Calculated properties

Calculations on the ZrGe₂O₆(10-11) surface [#162] (12.4 Å film) with DFT (LDA) yield a valence band maximum below the vacuum level of 7.40 eV.
With WC, we obtain for the (001) surface of ZrTiO4 [P21] (15.3 Å film) a valence band maximum below the vacuum level of 3.95 eV.
Calculations on the (110) facet of strontium lead selenide SrPbSe₂ [#123] (18.4 Å film) with HISS+SOC yield a valence band maximum below the vacuum level of 4.59 eV.
With DFT-r2SCAN, we obtain for the (11-20) facet of potassium rhodium selenide KRhSe₂ [#166] (7.7 Å film) a valence band maximum below the vacuum level of 3.79 eV.
With DFT-r2SCAN, we obtain for the (001) facet of molybdenum aluminum sulfide Mo₄AlS₈ [#119] (4.8 Å film) a valence band maximum below the vacuum level of 5.04 eV.
Calculations on the (11-20) surface of PbMn2Cl6 [P-31m] (12.9 Å film) with HISS yield a valence band maximum below the vacuum level of 7.86 eV.
With DFT-HSE06, we obtain for Br_I in a sheet of actinium platinum iodide AcPtI (12.5% Br) a valence band maximum below the vacuum level of 4.94 eV.
Calculations on the (100) surface of Pb5SSe2Te2 [Immm] (8.8 Å film) with vdW-DF2 yield a valence band maximum below the vacuum level of 4.74 eV.
With PBEsol+D3, we obtain for an isolated sheet of BiSbSeTe₂ [#166] (3 layers) (remark: doubtful) a valence band maximum below the vacuum level of 4.94 eV.
Calculations on the Cu₂GeSe₂Te(100) surface [#44] (8.1 Å film) with mBEEF yield a valence band maximum below the vacuum level of 5.15 eV.
Calculations on the (001) facet of molybdenum indium oxide MoInO₄ [#14] (7.3 Å film) with TASK yield a valence band maximum below the vacuum level of 6.51 eV.
With DFT-r2SCAN, we obtain for the MgSO₄(100) surface [#82] (10.4 Å film) a valence band maximum below the vacuum level of 8.62 eV.